compound	space group	functional	computed bandgap energy [eV]	experimental value
Al2S3	Cc	r2SCAN	3.45	Al2S3 (α, P61): band gap = 4.1 eV (300 K)
Li2ZnF4	I-42m	rev-vdW-DF2	5.11	-
NaAgO	I4/mmm	G0W0 with spin-orbit coupling	2.87	-
tetragonal Ag1 Ge1 In1 Se4	I-4	HSE06	2.01	Ag1 Ge1 In1 Se4 (tetragonal): band gap = 1.58 eV